{"formula": "orthorhombic GaSCl", "sg": "Amm2", "case": "+0.75% biaxial strain in the (001) plane", "xc": "DFT (LDA)", "average electron effective mass [m_0]": 0.35}